First-principles data

When a (101) film of LaPd4In2 (about 9 Å thick (on the ordered crystal's own axes), with Sn for the outermost In) is calculated with HSE06, the work function is 4.44 eV. When BaCu in No. 166 is calculated with r2SCAN, the lattice constant a is 4.461 Å and the lattice constant c is 25.00 Å. When the (010) facet of RuB in No. 71 (9.8 Å thick) is calculated with HSE06, the work function is 5.51 eV. When Nb2WAlC2 in P3m1 is calculated with PBEsol, the density of states within about 0.4 eV of the Fermi level is 0.414 states/eV per atom. When the (100) facet of Sc2Cu2Sn in No. 127 (3.5 Å thick) is calculated with r²SCAN+SOC, the surface energy is 1.47 J/m2. When a neutral Mg antisite on the Au site (MgAu) (site 1 of 4) in Mg2MnAu9 in No. 123 (24-atom supercell) is calculated with HSE06 (remark: doubtful), the density of states within about 0.4 eV of the Fermi level is 0.233 states/eV per atom. We ran r2SCAN on the (100) facet of ZrNb2N in No. 129 (9.8 Å thick) and found that its density of states within about 0.2 eV of the Fermi level is 0.786 states/eV per atom. When Rh3CuNi4 in Cmmm is calculated with SevenNet-l3i5 (machine-learned potential), the bulk modulus is 210 GPa. When CrSnO2 in No. 166 is calculated with SCAN, the density of states within about 0.4 eV of the Fermi level is 0.115 states/eV per atom, the spin polarisation near the Fermi level is -0.97 % and the largest spin moment on one atom is 2.875 μB. When a neutral Mg vacancy in MgPd4Zn3 in P4/mmm (32-atom cell, from the pure elements) is calculated with vdW-DF2 (remark: doubtful: it includes the strain energy of another functional's geometry), the formation energy is 0.90 eV. When a neutral Ni antisite on the Mg site (NiMg) in MgNi3B in No. 221 (35-atom supercell) is calculated with PBEsol (remark: doubtful: the average over energy may be far from the value at the Fermi level itself, and can even change the other way), the density of states within about 0.4 eV of the Fermi level is 0.657 states/eV per atom. We ran r2SCAN on the (010) facet of cobaltite (CoAsS) (5.5 Å thick) and found that its surface energy is 1.30 J/m2. When a N-on-O substitution (N_O) (site 2 of 4) in VP2O7 in No. 1 (1/28 substitution) is calculated with TASK, the net spin moment of the cell is 3 μB and the largest spin moment on one atom is 1.145 μB. We ran LDA on a Ge-on-As substitution (GeAs) in ordered ScAs0.25Sb0.75 in No. 65 (1/4 substitution) and found that its density of states within about 0.4 eV of the Fermi level is 0.235 states/eV per atom. When HfCoSi in No. 62 is calculated with LDA (remark: doubtful: it includes the strain energy of another functional's geometry), the formation energy is -0.94 eV/atom. We ran HSE06 on a neutral Cl interstitial in EuCl2 in Pnma (24-atom cell) (remark: doubtful: the cells may differ in a second way, such as a distortion that only some of them made, so their differences needn't come from the stated change) and found that its calculated widest gap near the Fermi level is 3.337 eV and its calculated gap between filled and empty levels is 0.097 eV. We ran r2SCAN on Cu2GeSe3 in Cm and found that its density of states within about 0.4 eV of the Fermi level is 0.175 states/eV per atom. We ran HSE06+D3(BJ) on a two-dimensional structure of HfZr2TiTe8 in No. 10 (2 monolayers) (remark: doubtful) and found that its density of states within about 0.2 eV of the Fermi level is 0.155 states/eV per atom. When MoIr4Cu3Al4 in No. 5 is calculated with PBEsol, the density of states within about 0.4 eV of the Fermi level is 0.488 states/eV per atom. We ran MACE-MPA-0 (machine-learned potential) on In2GaPSb2 in No. 156 and found that its volume is 30.7 Å³/atom. We ran HSE06 on AuAsO4 in No. 82 and found that its formation energy is -0.65 eV/atom. We ran PET-OMAD-S (machine-learned potential) on a neutral missing Au atom (VAu) in AgAuS2 in No. 12 (vs. pure elements, 36 atoms/cell) and found that its formation energy is 1.69 eV. When a neutral missing As atom (VAs) (site 2 of 7) in In2Ga2Al3As7 in No. 8 (56-atom supercell) is calculated with r²SCAN+D3(BJ) (remark: doubtful: the moment doesn't fit the electron count, so bands are partly filled on this k-mesh), the net spin moment of the cell is 0.778 μB and the largest spin moment on one atom is 0.080 μB. We ran PBEsol on the (10-10) facet of Ca2Pd6As3 in No. 189 (6.3 Å thick) and found that its surface energy is 1.04 J/m2. When a neutral O vacancy (10-fold site) in CaPuO4 in R-3m (24-atom cell) is calculated with PBEsol+SOC, the net spin moment of the cell is 9.036 μB, the largest spin moment on one atom is 2.855 μB and the largest orbital moment on one atom, in size is 2.327 μB. When a neutral Ta antisite on the Nb site (TaNb) in Ti5Ta2Nb in No. 42 (vs. pure elements, 32 atoms/cell) is calculated with PBEsol, the formation energy is 0.03 eV. We ran PBEsol+DMFT on K2CuPbN6O12 in Fmmm and found that its largest lasting moment of a d shell in the paramagnet is 0.759 μB and its largest instantaneous moment of a d shell is 0.907 μB. When a Mg-on-In substitution (MgIn) in Cu2In in No. 227 (1/8 substitution) is calculated with HSE06 (remark: doubtful), the substitution energy is -0.25 eV. When ordered Mo0.5W0.5Pd2 in No. 59 is calculated with r2SCAN, the density of states within about 0.4 eV of the Fermi level is 0.588 states/eV per atom. We ran HSE06 on Ru substituting for V in A15 V3Pt in Pm-3n (1 in 24) and found that its density of states within about 0.4 eV of the Fermi level is 0.747 states/eV per atom. When an Al-on-C substitution (AlC) in AgBC4N4 in No. 215 (1/16 substitution) is calculated with HSE06 (remark: doubtful), the calculated widest gap near the Fermi level is 2.617 eV. We ran HSE06 on a neutral missing O atom (VO) (site 2 of 2) in NaBaTa2O6 in No. 65 (vs. pure elements, 30 atoms/cell) (remark: doubtful: it includes the strain energy of another functional's geometry) and found that its formation energy is 6.77 eV.